We ran r²SCAN on Pd2 Ru1 Y3 (space group P4/mmm) and found that its Re(ε) at 633 nm is -5.4 and its imaginary relative permittivity (2nk) at 633 nm is 14.

We ran r²SCAN on Ni2 Pr1 Sn2 (space group I4/mmm) and found that its Fermi-level DOS including spin-orbit effects is 0.68 per eV per atom.

When Pa3Pu2O9 (space group I-4m2) is calculated with r2SCAN+U, the formation energy per atom is -3.79 eV atom⁻¹.

When Ac2 Ag1 O6 Sb1 (space group C2/m) is calculated with r2SCAN shifted to the HSE06 gap, the refractive index in the long-wavelength limit is 2.03, the optical dielectric constant is 4.12, the real part of the complex refractive index at 589 nm is 2.07, the long-wavelength birefringence is 0.037, the birefringence at a wavelength of 589 nm is 0.040 and the Abbe number (νd) is 32.

We ran r²SCAN on CaAg2Zn4 (space group I4/mmm) and found that its DOS(EF) is 0.30 per eV per atom.

When Cu4 S3 Sr1 (space group Cmcm) is calculated with r2SCAN shifted to the HSE06 gap, the refractive index in the long-wavelength limit is 2.90, the optical dielectric constant is 8.41, the real part of the complex refractive index at 589 nm is 3.12, the long-wavelength birefringence is 0.249, the birefringence at a wavelength of 589 nm is 0.219 and the energy at which direct absorption first reaches 1 per micrometre is 1.38 eV.

When Ag1 Ge1 Sn1 Te3 (space group P2₁/m) is calculated with r2SCAN+rVV10, the ρλ product along the least favorable axis is 220 ×10⁻¹⁶ Ω m².

When CaNiAs (space group P63/mmc) is calculated with r²SCAN, the formation energy per atom is -0.91 eV atom⁻¹.

We ran r2SCAN+rVV10 shifted to the HSE06 gap on PtTe2F (space group C2/m) and found that its refractive index in the long-wavelength limit is 4.10, its optical dielectric constant is 16.8, its real part of the complex refractive index at 589 nm is 4.51, its long-wavelength birefringence is 1.328, its birefringence at a wavelength of 589 nm is 1.562 and its energy at which direct absorption first reaches 1 per micrometre is 0.65 eV.

When Cu1 Hf1 Na1 S1 Te2 (space group Cmcm) is calculated with r²SCAN, the magnitude of CQ(Cu) is 13.9 MHz, the highest-frequency Cu NQR line is 7.74 MHz, the zz component of the Hf electric-field-gradient tensor in its principal axis system is -6.73 ×10²¹ V/m², the EFG asymmetry parameter η at the Hf site is 0.07, the magnitude of CQ(Hf) is 549 MHz and the highest-frequency Hf NQR line is 118 MHz.

We ran r²SCAN on Ba5 F2 N4 Pu1 (space group Amm2) and found that its hole effective mass along b is 2.2 m_e and its hole effective mass along the c axis is 3.8 m_e.

We ran r²SCAN on Ba1 Ca2 O5 Pt1 (space group Immm) and found that its avg. Bader charge (Ba) is 1.56 e, its avg. Bader charge (Ca) is 1.57 e, its avg. Bader charge (Pt) is 1.58 e and its avg. Bader charge (O) is -1.25 e.